Ba2ErBiO6 in Fm-3m, #225 by r2SCAN → density of states within about 0.2 eV of the Fermi level 0.496 states/eV per atom, spin polarisation near the Fermi level -99.98 %, largest spin moment on one atom 2.936 μB
Ti4Si2CN in P-3m1 by r2SCAN → density of states within about 0.2 eV of the Fermi level 0.374 states/eV per atom, shear modulus (Hill average) 128.4 GPa, Young's modulus (Hill average) 311.9 GPa, elastic constant C11 315.8 GPa, elastic constant C12 90.78 GPa, elastic constant C13 118.7 GPa
NbTiMo4 in Cmm2, #35 by PBEsol → density of states within about 0.2 eV of the Fermi level 0.820 states/eV per atom, shear modulus (Hill average) 85.44 GPa, Young's modulus (Hill average) 228.1 GPa, Drude plasma energy (mean over directions) 6.531 eV, resistivity times mean free path, ρλ (mean over directions) 7.072 10⁻¹⁶ Ω m², Poisson's ratio (Hill average) 0.335
SrRhGa in P4/nmm, #129, ε_biax = +1.5% in the (001) plane by r2SCAN → density of states within about 0.2 eV of the Fermi level 0.212 states/eV per atom, energy relative to the unstrained cell 4.095 meV/atom, mean in-plane stress, positive in tension 1.859 GPa
SrAl4 in I4/mmm, #139, same cell size and shape as SrMg4 by HSE12 → density of states within about 0.2 eV of the Fermi level 0.431 states/eV per atom
RbGaH in R-3m, #166, same cell size and shape as KGaH by OFR2 → density of states within about 0.2 eV of the Fermi level 0.043 states/eV per atom
Sc2FeCuCo4C2 in I4/mmm, #139 by r2SCAN → density of states within about 0.2 eV of the Fermi level 0.569 states/eV per atom
SnGe5Si2 in Cmm2, #35, ε_biax = +1.5% in the (001) plane by GFN1-xTB (tight binding) → density of states within about 0.2 eV of the Fermi level 0.041 states/eV per atom, energy relative to the unstrained cell 3.387 meV/atom, mean in-plane stress, positive in tension 1.451 GPa
L12 NbRh3, ε_biax = -1% in the (111) plane by PBEsol → density of states within about 0.2 eV of the Fermi level 0.538 states/eV per atom, mean Fermi velocity 5.416 10⁵ m/s, energy relative to the unstrained cell 5.659 meV/atom, mean in-plane stress, positive in tension -6.553 GPa
SrCuSi in P-6m2 by HSE06 → density of states within about 0.2 eV of the Fermi level 0.465 states/eV per atom, mean Fermi velocity 6.125 10⁵ m/s
LaRu2GeSi in I4mm, #107, same cell size and shape as LaCo2GeSi by AM05 → density of states within about 0.2 eV of the Fermi level 0.572 states/eV per atom
MnPt5 in Cmmm, #65, ε_biax = +1% in the (010) plane by HSE06 → density of states within about 0.2 eV of the Fermi level 0.444 states/eV per atom, spin polarisation near the Fermi level 11.78 %, largest spin moment on one atom 4.357 μB, energy relative to the unstrained cell 2.196 meV/atom, mean in-plane stress, positive in tension 2.131 GPa
KNiF2Cl2 in P4/mmm, #123 by r2SCAN-L → density of states within about 0.2 eV of the Fermi level 0.220 states/eV per atom
Ta2CB in P-3m1 by HSE06 → density of states within about 0.2 eV of the Fermi level 0.365 states/eV per atom
TiZrSnC in P63mc, #186, same cell size and shape as ScZrSnC by r2SCAN → density of states within about 0.2 eV of the Fermi level 0.470 states/eV per atom
Mg8In in I4/mmm, #139 by mBEEF → density of states within about 0.2 eV of the Fermi level 0.383 states/eV per atom